DFT results

compound  symmetry  functional  result
Hf3Ni4Ge4  #71  r2SCAN  mean atomic volume 14.6 Å^3/atom
Rb3RhH6  #225  PET-OMat-S (machine-learned potential)  frequency of the lowest Γ-point optical mode (negative values denote imaginary frequencies) 70.51 cm^-1
Nb15Co  #65  PBEsol  mean atomic volume 17.0 Å^3/atom
Cd6S2SeTe3  #156  SevenNet-l3i5 (machine-learned potential)  mean atomic volume 31.8 Å^3/atom